formula; space group; system; functional; result
Cs12Cu5V6O24; P-1; temperature: 300; Boltzmann equation in r2SCAN+U; mean relative phonon linewidth at 300 K (BTE, r2SCAN+U) 8.91 %
WMo2O6; P4_2/mnm; temperature: 300; Boltzmann equation in r2SCAN+U; "mean relative phonon linewidth at 300 K (BTE, r2SCAN+U) 0.84 %; relative contribution of phonon coherences to the lattice thermal conductivity at 300 K (BTE, r2SCAN+U) 1.43 %"
NiMnF6; R-3; temperature: 300; Boltzmann equation in r2SCAN+U; "mean relative phonon linewidth at 300 K (BTE, r2SCAN+U) 1.84 %; relative contribution of phonon coherences to the lattice thermal conductivity at 300 K (BTE, r2SCAN+U) 2.91 %"
CrB4O6N; P6_3mc; temperature: 300, grain: 20; Boltzmann equation in r2SCAN+U; "mean relative phonon linewidth at 300 K (BTE, r2SCAN+U) 0.30 %; relative contribution of phonon coherences to the lattice thermal conductivity at 300 K (BTE, r2SCAN+U) 0.47 %"
VO; Pmmn; temperature: 300; Boltzmann equation in r2SCAN+U; "mean relative phonon linewidth at 300 K (BTE, r2SCAN+U) 0.50 %; relative contribution of phonon coherences to the lattice thermal conductivity at 300 K (BTE, r2SCAN+U) 0.00 %"
KNaNi2O4; P1; temperature: 300; Boltzmann equation in r2SCAN+U; "mean relative phonon linewidth at 300 K (BTE, r2SCAN+U) 3.10 %; relative contribution of phonon coherences to the lattice thermal conductivity at 300 K (BTE, r2SCAN+U) 31.00 %"
CuPdO2; P4_2/mmc; temperature: 300; Boltzmann equation in r2SCAN+U; "mean relative phonon linewidth at 300 K (BTE, r2SCAN+U) 0.59 %; relative contribution of phonon coherences to the lattice thermal conductivity at 300 K (BTE, r2SCAN+U) 1.16 %"
Pt13V8O42; C2/m; temperature: 300, grain: 50; Boltzmann equation in r2SCAN+U; mean relative phonon linewidth at 300 K (BTE, r2SCAN+U) 1.04 %
BiMnAuO5; Pbam; temperature: 300; Boltzmann equation in r2SCAN+U; "mean relative phonon linewidth at 300 K (BTE, r2SCAN+U) 1.50 %; relative contribution of phonon coherences to the lattice thermal conductivity at 300 K (BTE, r2SCAN+U) 7.16 %"
MnAl2GeO6; R3; temperature: 300; Boltzmann equation in r2SCAN+U; "mean relative phonon linewidth at 300 K (BTE, r2SCAN+U) 1.37 %; relative contribution of phonon coherences to the lattice thermal conductivity at 300 K (BTE, r2SCAN+U) 3.37 %"
TlCuO; I-4m2; temperature: 300; Boltzmann equation in r2SCAN+U; mean relative phonon linewidth at 300 K (BTE, r2SCAN+U) 9.14 %
KCoO2; Pbca; temperature: 300; Boltzmann equation in r2SCAN+U+rVV10; "mean relative phonon linewidth at 300 K (BTE, r2SCAN+U) 5.70 %; relative contribution of phonon coherences to the lattice thermal conductivity at 300 K (BTE, r2SCAN+U) 49.00 %"
Mn4B6O13; I-43m; temperature: 300, grain: 20; Boltzmann equation in r2SCAN+U; "mean relative phonon linewidth at 300 K (BTE, r2SCAN+U) 1.04 %; relative contribution of phonon coherences to the lattice thermal conductivity at 300 K (BTE, r2SCAN+U) 2.99 %"
Ni4VO5; I4/m; temperature: 300; Boltzmann equation in r2SCAN+U; "mean relative phonon linewidth at 300 K (BTE, r2SCAN+U) 1.54 %; relative contribution of phonon coherences to the lattice thermal conductivity at 300 K (BTE, r2SCAN+U) 2.15 %"
Ni2TiO4; Fd-3m; temperature: 300; Boltzmann equation in r2SCAN+U+rVV10; "mean relative phonon linewidth at 300 K (BTE, r2SCAN+U) 1.21 %; relative contribution of phonon coherences to the lattice thermal conductivity at 300 K (BTE, r2SCAN+U) 2.17 %"
Cs3NiO3; P2_1/c; temperature: 300; Boltzmann equation in r2SCAN+U; mean relative phonon linewidth at 300 K (BTE, r2SCAN+U) 9.64 %